Simulation summary

Crystal	Case	Theory	Remark	Oxygen K-edge photoabsorption cross section at peak 1 of 4 [Mb]	Oxygen K-edge photoabsorption cross section at peak 2 of 4 [Mb]	O K-edge absorption cross section at the 3rd of 4 peaks [Mb]	σ_peak (O K-edge, peak 4 of 4) [Mb]
amorphous InGaZnO4 with a low mass density of 5.24 g cm⁻³	O atom (neighbours Zn at 1.95 Å (which has 4 O), In at 2.05 Å (5 O), In at 2.07 Å (5 O)), non-defective cell, melt-quench realization 1, spectrum broadened by 1 eV, photon energies calibrated using the experimental ZnO peak	r2SCAN with half a core hole	not checked against measurements; a learned potential made the glass	0.95	0.80	0.80	0.86